Within DFT (r2SCAN), tetragonal InNiMg2Ba (P4/mmm, tetragonal) is found to have an energy of formation of -0.22 eV/atom.

Within DFT (r2SCAN), orthorhombic RhY2Se (Cmcm, orthorhombic) is found to have an energy of formation of -1.44 eV/atom.

Ni3InGe2 (P6/mmm) was studied in DFT (r2SCAN), where its energy of formation equals -0.27 eV/atom.

Within DFT (r2SCAN), orthorhombic VNbS2 (Pnma, orthorhombic) is found to have an energy of formation of -1.09 eV/atom.

YTe (P63/mmc) was studied in r2SCAN+rVV10, where its energy of formation equals -1.56 eV/atom.

Within DFT (r2SCAN), LiMgZnF6 (P42nm) is found to have an energy of formation of -2.81 eV/atom.

La5NiGa2 (Pbam) was studied in DFT (r2SCAN), where its energy of formation equals -0.42 eV/atom.

Within DFT (r2SCAN), orthorhombic Zr2SeS2 (Immm, orthorhombic) is found to have an energy of formation of -1.72 eV/atom.

tetragonal GaY2CaN (P4/mmm, tetragonal) was studied in DFT (r2SCAN), where its energy of formation equals -1.05 eV/atom.

tetragonal RuRhBiO6 (P4_2nm, tetragonal) was studied in DFT (r2SCAN), where its energy of formation equals -1.04 eV/atom.

Within DFT (r2SCAN), monoclinic Cu3Ba2O6 (P2/m, monoclinic) is found to have an energy of formation of -1.61 eV/atom.

Eu4Ge3Si (Pmm2) was studied in DFT (r2SCAN), where its energy of formation equals -0.77 eV/atom.

orthorhombic RhBa2P (Amm2, orthorhombic) was studied in r2SCAN+rVV10, where its energy of formation equals -0.85 eV/atom.

TlMnGaF6 (P312) was studied in r2SCAN+U, where its energy of formation equals -2.73 eV/atom.

triclinic SnHg2Br6 (P-1, triclinic) was studied in r2SCAN+rVV10, where its energy of formation equals -0.60 eV/atom.

Within r2SCAN+rVV10, Ca2ZnSbAs (P21/m) is found to have an energy of formation of -0.99 eV/atom.